First-principles data

Q: What does PET-OMat-S (machine-learned potential) give for V6GeSi in Pm-3 (+0.5% uniaxial strain along [001])?
A: The volume is 13.3 Å³/atom.

Q: What does SevenNet-l3i5+D3(BJ) (machine-learned potential) give for Al1 In1 O3 in R3m (ε_[0001] = +1.6%, uniaxial)?
A: The volume is 11.2 Å³/atom.